## 3C-SiC (F-43m), Ag(Si) defect, 3C polytype, charge +1, spin 1, about C3v symmetry, nucleus: C with 3 Si at 1.85 to 1.88 Å and 1 Ag at 2.13 Å, with the most spin, mean of 3 alike
r2SCAN on HSE06 geometries results
remark: in a test radical the isotropic part was over 25% off the all-electron value
isotropic HFCC for ¹³C: 31.8 MHz
dipolar part of the ¹³C hyperfine interaction, (A∥ − A_iso)/2: 18.6 MHz

## C (Fd-3m), Al on C's site next to a vacancy of C, charge 0, spin 1/2, about Cs symmetry, nucleus: C with 3 C at 1.51 to 1.53 Å and 1 Al at 1.98 Å, 4.04 Å from the atom with the most spin
DFT-HSE06 results
isotropic HFCC for ¹³C: 58.5 MHz
dipolar part of the ¹³C hyperfine interaction, (A∥ − A_iso)/2: 17.3 MHz
∫(ρ↑ − ρ↓) dV over the atom's Voronoi cell: 0.145 electrons
PAW-sphere s spin population of the atom: 0.011 electrons
local p-channel spin population (PAW-sphere projection): 0.093 electrons